{"compound": "BaAg3In3", "space_group": "Pmmn", "method": "r²SCAN+rVV10", "density [g/cm^3]": 7.90, "decomposition energy (negative if stable) [meV atom⁻¹]": 28, "atomisation energy per atom [eV atom⁻¹]": 3.11, "N(EF) [per eV per atom]": 0.37}
{"compound": "GaLa2Te", "space_group": "Cmcm", "method": "r²SCAN+rVV10", "density [g/cm^3]": 6.35, "decomposition energy (negative if stable) [meV atom⁻¹]": 36, "atomisation energy per atom [eV atom⁻¹]": 4.75, "N(EF) [per eV per atom]": 0.34}
{"compound": "AlLa2Si3", "space_group": "Imm2", "method": "r2SCAN", "density [g/cm^3]": 4.80, "decomposition energy (negative if stable) [meV atom⁻¹]": 2, "atomisation energy per atom [eV atom⁻¹]": 4.97, "N(EF) [per eV per atom]": 0.33}
{"compound": "Pd4Si", "space_group": "I4/m", "method": "r2SCAN", "density [g/cm^3]": 10.31, "decomposition energy (negative if stable) [meV atom⁻¹]": 148, "atomisation energy per atom [eV atom⁻¹]": 4.56, "N(EF) [per eV per atom]": 0.49, "expt.": "Pd4Si (amorphous): density = 10.3 g/cm³ (298 K)"}
{"compound": "gamma-lithium iron(III) oxide", "method": "r2SCAN", "density [g/cm^3]": 4.43, "decomposition energy (negative if stable) [meV atom⁻¹]": 24, "atomisation energy per atom [eV atom⁻¹]": 4.89, "expt.": "LiFeO2 (cubic, Fm-3m): density = 4.368 g/cm³ (single crystal)"}
{"compound": "Ti2CoSe4", "space_group": "C2/m", "method": "r2SCAN", "density [g/cm^3]": 5.88, "decomposition energy (negative if stable) [meV atom⁻¹]": 25, "atomisation energy per atom [eV atom⁻¹]": 4.55, "N(EF) [per eV per atom]": 0.46}
{"compound": "Dy2Co5B4", "space_group": "Fmmm", "method": "r2SCAN", "density [g/cm^3]": 9.01, "decomposition energy (negative if stable) [meV atom⁻¹]": 17, "N(EF) [per eV per atom]": 0.30}
{"compound": "Sc4TeS5", "space_group": "C2/m", "method": "r2SCAN", "density [g/cm^3]": 3.31, "decomposition energy (negative if stable) [meV atom⁻¹]": 145, "atomisation energy per atom [eV atom⁻¹]": 5.24}